Q: What does r2SCAN+rVV10 give for an O atom (in C2H6InO3; bonded to C and O) of the adsorbed product of the step O-InMe2* + O3 → O-InMe(CH2-OOOH)* (earlier: InMe3 binds at O-H and loses Me as CH4) on hydroxylated α-cristobalite SiO$_2$(101) (single silanols, 4.9 OH/nm²) (coverage 0.61 per nm²) (remark: the product may have lower forms)?
A: The bond length O-C is 1.43 Å, the bond length O-O is 1.44 Å and the height above the adsorbate-free surface's top heavy atom is 2.6 Å.